Q: What does WC give for a sheet of Pb2SeS (remark: doubtful: it includes the strain energy of another functional's geometry)?
A: The energy of mixing from PbSe and PbS as such sheets is 10.19 meV/atom.

Task: estimate the SevenNet-l3i5 (machine-learned potential) result for a sheet of Pb4SeS3 (remark: doubtful: the cell and its end members may not have kept one structure).
Answer: energy of mixing from PbSe and PbS as such sheets 6.074 meV/atom